First-principles data

crystal & space group & method & mean Bader charge on gallium atoms [e] & mean Bader charge on titanium atoms [e] & mean Bader charge on tantalum atoms [e] & mean Bader charge on oxygen atoms [e] \\
\hline
GaTiTaO$_{6}$ & P4$_{2}$nm, tetragonal & DFT-r2SCAN & 2.06 & 2.39 & 3.06 & -1.25 \\